{"compound": "RbLiSO4 (lithium rubidium sulfate)", "space_group": "F-43m", "method": "MACE-MPA-0 (machine-learned potential)", "formation energy per atom [eV atom⁻¹]": -2.04}
{"compound": "CrBaF6", "space_group": "R-3m", "system": "(0001) biaxial strain, ε = -0.5%", "method": "r2SCAN", "out-of-plane strain normal to (0001) [%]": 0.257}
{"compound": "K4SeSO6", "space_group": "P3m1", "method": "G0W0+BSE", "E_B of the lowest-lying direct exciton [eV]": 2.065, "photon energy of the first optically allowed exciton resonance [eV]": 6.082, "n(589 nm) with excitonic effects": 1.621}
{"compound": "InAu2Ca", "space_group": "P4/mmm", "method": "PET-OMAD-S (machine-learned potential)", "formation energy per atom [eV atom⁻¹]": -0.50}
{"compound": "HfSc2SrO6", "space_group": "R-3", "method": "BLYP", "computed lowest direct band-gap energy E_dir [eV]": 4.467}
{"compound": "SnZnAg2Te4", "space_group": "I-42m", "method": "PET-OMat-S (machine-learned potential)", "lowest optical-branch frequency at the BZ center (negative for an imaginary mode) [cm⁻¹]": 34.62, "isotropic average of the lattice thermal conductivity tensor at 300 K [W/m·K]": 1.898, "basal-plane (⊥ c) lattice thermal conductivity at T = 300 K [W/m·K]": 2.008, "c-axis lattice thermal conductivity at 300 K [W/m·K]": 1.678, "average lattice thermal conductivity of the isotopically pure crystal at 300 K [W/m·K]": 1.908}
{"compound": "SrAl2S4 (strontium thioaluminate)", "space_group": "I422", "system": "(110) biaxial strain, ε = -0.8%", "method": "r2SCAN", "remark": "without LO-TO splitting", "highest-frequency Γ mode without LO–TO splitting [cm⁻¹]": 524}
{"compound": "Al3In2N5", "space_group": "R-3m", "system": "under 7.5 GPa pressure", "method": "r2SCAN", "lowest optical-branch frequency at the BZ center (negative for an imaginary mode) [cm⁻¹]": 96.68, "isotropic average of the lattice thermal conductivity tensor at 300 K [W/m·K]": 16.43, "basal-plane (⊥ c) lattice thermal conductivity at T = 300 K [W/m·K]": 18.28, "c-axis lattice thermal conductivity at 300 K [W/m·K]": 12.72, "average lattice thermal conductivity of the isotopically pure crystal at 300 K [W/m·K]": 16.45}
{"compound": "Zn2Ba", "space_group": "P6/mmm", "method": "r2SCAN", "V/N [Å3/atom]": 28.2}
{"compound": "HfSi2GeO8", "space_group": "Immm", "method": "TASK", "conduction-band effective mass [mₑ]": 0.45}
{"compound": "AlZr2", "space_group": "P-62m", "method": "HSE06", "formation energy per atom [eV atom⁻¹]": -0.29}
{"compound": "HfTe2 (hafnium ditelluride)", "space_group": "P6_3mc", "system": "(0001) biaxial strain, ε = -1%", "method": "MS0", "computed band-gap energy [eV]": 0.00}